{"formula": "K2PtSeS", "sg": "Pmmn", "case": "2 + 2 superlattice", "xc": "DFT-LDA", "electron effective mass [electron masses]": 0.47}
{"formula": "WS₂", "case": "freestanding sheet", "xc": "GGA-PBEsol", "electron affinity [eV]": 3.8}